First-principles data

| Crystal | Space group | Case | Functional | Result |
|---|---|---|---|---|
| tin(II) iodide (SnI2) | - | sheet, at the lattice parameters of PbI2 | HSE | electron affinity χ 3.96 eV |
| fluorite-type cobalt disilicide | Fm-3m | ε_biax = -0.5% in the (111) plane | SevenNet-l3i5 (machine-learned potential) | strain energy per atom 0.467 meV atom⁻¹; ⟨σ∥⟩ (tension positive) -1.158 GPa |